Computed values

| formula | symmetry | system | theory | E_vac − E_F [eV] |
|---|---|---|---|---|
| tetragonal intermetallic CaZr4Zn5 | P4/mmm, no. 123 | (1 0 1) face, 6.6 Å thin film | r²SCAN+rVV10 | 3.75 |